Formula & Space group & System & Theory & Result \\
\hline
Sc3Ir2In3 & P-62m & 193Ir Mössbauer spectrum & r2SCAN & isomer shift against Ir metal (Ir) 1.24 mm/s \\
Ir1 Ni1 & #123 & Mössbauer hyperfine parameters of 193Ir & r2SCAN & isomer shift against Ir metal (Ir) 0.61 mm/s \\
Ir1 K2 O12 Te3 & #12 & Mössbauer hyperfine parameters of 193Ir & r2SCAN & isomer shift against Ir metal (Ir) -1.00 mm/s \\
Ga1 Ir1 Rh1 Sc1 & #47 & Mössbauer hyperfine parameters of 193Ir & r2SCAN & isomer shift against Ir metal (Ir) -0.10 mm/s \\
Ir1 Ni4 Rh7 & #2 & Mössbauer hyperfine parameters of 193Ir & r2SCAN & isomer shift against Ir metal (Ir) 0.96 mm/s \\
Ir1 La8 Pt3 Te4 & #166 & Mössbauer hyperfine parameters of 193Ir & r²SCAN+rVV10 & isomer shift against Ir metal (Ir) 3.67 mm/s \\
Co1 Ir1 Nb1 Rh1 & #47 & Mössbauer hyperfine parameters of 193Ir & r2SCAN & isomer shift against Ir metal (Ir) 1.14 mm/s \\
In2 Ir1 Sr2 & #12 & Mössbauer hyperfine parameters of 193Ir & r2SCAN & isomer shift against Ir metal (Ir) 0.58 mm/s \\
Co2 Cu1 Ir1 Sc4 & #166 & Mössbauer hyperfine parameters of 193Ir & r2SCAN & isomer shift against Ir metal (Ir) 2.02 mm/s \\
Ca1 Ir4 Zn8 & #139 & Mössbauer hyperfine parameters of 193Ir & r2SCAN & isomer shift against Ir metal (Ir) -0.31 mm/s \\
Ir1 Rh2 Sc4 & #166 & Mössbauer hyperfine parameters of 193Ir & r2SCAN & isomer shift against Ir metal (Ir) 1.47 mm/s \\
Al4 Ba2 Ir1 Pt1 & #38 & Mössbauer hyperfine parameters of 193Ir & r2SCAN & isomer shift against Ir metal (Ir) 1.08 mm/s \\
Ga1 Ir1 Sc1 Zn1 & #216 & Mössbauer hyperfine parameters of 193Ir & r2SCAN & isomer shift against Ir metal (Ir) -0.22 mm/s; quadrupole splitting (Ir) 0.00 mm/s \\
Au2 Ir1 Mg8 & #12 & Mössbauer hyperfine parameters of 193Ir & r2SCAN & isomer shift against Ir metal (Ir) 0.76 mm/s \\
Ir1 Se6 V2 & #2 & Mössbauer hyperfine parameters of 193Ir & r²SCAN+rVV10 & isomer shift against Ir metal (Ir) -0.47 mm/s \\
Ba2 Ir1 Ni1 Si2 & #115 & Mössbauer hyperfine parameters of 193Ir & r²SCAN+rVV10 & isomer shift against Ir metal (Ir) 0.67 mm/s \\
Ca1 Ir2 Sc1 Ta1 & #119 & Mössbauer hyperfine parameters of 193Ir & r2SCAN & isomer shift against Ir metal (Ir) 2.81 mm/s \\
Ir1 Si64 & #215 & Mössbauer hyperfine parameters of 193Ir & r2SCAN & isomer shift against Ir metal (Ir) -1.73 mm/s; quadrupole splitting (Ir) 0.00 mm/s \\
Ir1 La3 Pd2 & #65 & Mössbauer hyperfine parameters of 193Ir & r2SCAN & isomer shift against Ir metal (Ir) 2.43 mm/s \\
Fe1 Ir1 Nb1 Pt1 & #119 & Mössbauer hyperfine parameters of 193Ir & r2SCAN & isomer shift against Ir metal (Ir) 0.70 mm/s \\
Al1 Ir1 Ru1 Zr1 & #216 & Mössbauer hyperfine parameters of 193Ir & r2SCAN & isomer shift against Ir metal (Ir) 0.25 mm/s; quadrupole splitting (Ir) 0.00 mm/s \\
Ir2 Ta1 Zn1 & #47 & Mössbauer hyperfine parameters of 193Ir & r2SCAN & isomer shift against Ir metal (Ir) 0.41 mm/s \\
Ga2 Ir1 Mg8 & #12 & Mössbauer hyperfine parameters of 193Ir & r2SCAN & isomer shift against Ir metal (Ir) 0.56 mm/s \\
Co1 Cr2 Ir1 & #139 & Mössbauer hyperfine parameters of 193Ir & r2SCAN & isomer shift against Ir metal (Ir) 1.41 mm/s \\